First-principles data

Calculations on a carbon atom occupying a nitrogen lattice site (site 2 of 6) in TaVN₂ (#8) (16.7% C) with DFT (PBE) yield a density of states within about 0.4 eV of the Fermi energy of 0.191 states/eV per atom.